Calculated properties

crystal & space group & theory & result \\
\hline
NpF5 & C2/c & r2SCAN+rVV10 & electron DOS effective mass 18 m₀; effective density of states in the conduction band at 300 K 2e+21 per cm³; energy offset of the next same-spin conduction band 0.00 eV; energy separation to the opposite-spin conduction band minimum 0.41 eV; effective mass of a hole (m*h) 14 m₀; valence-band density-of-states effective mass 11 m₀ \\
Cl6 Ga4 H1 & Pmn2_1, No. 31 & r2SCAN+rVV10 & electron DOS effective mass 2.0 m₀; effective density of states in the conduction band at 300 K 7.3e+19 per cm³; spacing of the two lowest CBs 0.01 eV; effective mass of a hole (m*h) 4.0 m₀; valence-band density-of-states effective mass 5.9 m₀; effective DOS Nv (T = 300 K) 3.6e+20 per cm³ \\
Bi4 Se7 Sn1 & P-3m1, No. 164 & r2SCAN+rVV10 & electron DOS effective mass 0.24 m₀; effective density of states in the conduction band at 300 K 2.9e+18 per cm³; spacing of the two lowest CBs 0.09 eV; effective mass of a hole (m*h) 0.71 m₀; valence-band density-of-states effective mass 0.64 m₀; effective DOS Nv (T = 300 K) 1.3e+19 per cm³ \\
high-pressure orthorhombic FeP4 & - & r²SCAN & electron DOS effective mass 1.3 m₀; effective density of states in the conduction band at 300 K 3.5e+19 per cm³; spacing of the two lowest CBs 0.00 eV; effective mass of a hole (m*h) 0.96 m₀; valence-band density-of-states effective mass 1.8 m₀; effective DOS Nv (T = 300 K) 6.1e+19 per cm³ \\
F5 Mg1 Rb2 Tl1 & Immm, No. 71 & r²SCAN & electron DOS effective mass 0.90 m₀; effective density of states in the conduction band at 300 K 2.2e+19 per cm³; spacing of the two lowest CBs 2.10 eV; effective mass of a hole (m*h) 2.4 m₀; valence-band density-of-states effective mass 5.5 m₀; effective DOS Nv (T = 300 K) 3.3e+20 per cm³ \\
Cd1 Cu2 Ge1 S2 Te2 & Fmm2, No. 42 & r²SCAN & electron DOS effective mass 0.22 m₀; effective density of states in the conduction band at 300 K 2.6e+18 per cm³; spacing of the two lowest CBs 1.44 eV; effective mass of a hole (m*h) 0.52 m₀; valence-band density-of-states effective mass 1.1 m₀; effective DOS Nv (T = 300 K) 2.9e+19 per cm³ \\
Cr1 Mo1 O6 Ta1 & C2/c, No. 15 & r2SCAN+U & electron DOS effective mass 3.7 m₀; effective density of states in the conduction band at 300 K 1.8e+20 per cm³; energy offset of the next same-spin conduction band 0.21 eV; energy separation to the opposite-spin conduction band minimum 0.82 eV; effective mass of a hole (m*h) 2.3 m₀; valence-band density-of-states effective mass 3.0 m₀ \\
γ-BaAlF5 & P21 & r²SCAN & electron DOS effective mass 0.51 m₀; effective density of states in the conduction band at 300 K 9.2e+18 per cm³; spacing of the two lowest CBs 0.80 eV; effective mass of a hole (m*h) 14 m₀; valence-band density-of-states effective mass 13 m₀; effective DOS Nv (T = 300 K) 1.2e+21 per cm³ \\
Ba4 O10 Pd1 Ti2 & Cmce, No. 64 & r²SCAN & electron DOS effective mass 4.3 m₀; effective density of states in the conduction band at 300 K 2.2e+20 per cm³; spacing of the two lowest CBs 0.00 eV; effective mass of a hole (m*h) 3.2 m₀; valence-band density-of-states effective mass 3.9 m₀; effective DOS Nv (T = 300 K) 2e+20 per cm³ \\
Rb1 S5 Tl1 & Cm, No. 8 & r2SCAN+rVV10 & electron DOS effective mass 1.9 m₀; effective density of states in the conduction band at 300 K 6.5e+19 per cm³; spacing of the two lowest CBs 0.78 eV; effective mass of a hole (m*h) 1.6 m₀; valence-band density-of-states effective mass 2.6 m₀; effective DOS Nv (T = 300 K) 1e+20 per cm³ \\
Ag1 In2 Li1 Se4 & I-4, No. 82 & r2SCAN+rVV10 & electron DOS effective mass 0.16 m₀; effective density of states in the conduction band at 300 K 1.6e+18 per cm³; spacing of the two lowest CBs 1.77 eV; effective mass of a hole (m*h) 0.99 m₀; valence-band density-of-states effective mass 2.1 m₀; effective DOS Nv (T = 300 K) 7.6e+19 per cm³ \\
Fr2CaAt4 & I4/mmm & r2SCAN+rVV10 & electron DOS effective mass 0.26 m₀; effective density of states in the conduction band at 300 K 3.2e+18 per cm³; spacing of the two lowest CBs 0.44 eV; effective mass of a hole (m*h) 3.0 m₀; valence-band density-of-states effective mass 4.4 m₀; effective DOS Nv (T = 300 K) 2.3e+20 per cm³ \\
Cd1 Co1 I1 O6 & P312, No. 149 & r²SCAN & electron DOS effective mass 0.47 m₀; effective density of states in the conduction band at 300 K 8.1e+18 per cm³; spacing of the two lowest CBs 1.03 eV; effective mass of a hole (m*h) 12 m₀; valence-band density-of-states effective mass 22 m₀; effective DOS Nv (T = 300 K) 2.5e+21 per cm³ \\
C18H12CuKN2O2 & P-1, No. 2 & r2SCAN+rVV10 & electron DOS effective mass 6.2 m₀; effective density of states in the conduction band at 300 K 3.9e+20 per cm³; spacing of the two lowest CBs 0.22 eV; effective mass of a hole (m*h) 37 m₀; valence-band density-of-states effective mass 12 m₀; effective DOS Nv (T = 300 K) 1.1e+21 per cm³ \\
ordered K0.25Li0.75MnF3 & Im-3, No. 204 & r2SCAN+U & electron DOS effective mass 0.57 m₀; effective density of states in the conduction band at 300 K 1.1e+19 per cm³; energy offset of the next same-spin conduction band 1.35 eV; effective mass of a hole (m*h) 35 m₀; valence-band density-of-states effective mass 30 m₀; effective DOS Nv (T = 300 K) 4e+21 per cm³ \\
stronalsite (Na2SrAl4Si4O16) & - & r²SCAN & electron DOS effective mass 0.48 m₀; effective density of states in the conduction band at 300 K 8.4e+18 per cm³; spacing of the two lowest CBs 1.91 eV; effective mass of a hole (m*h) 9.2 m₀; valence-band density-of-states effective mass 7.2 m₀; effective DOS Nv (T = 300 K) 4.8e+20 per cm³ \\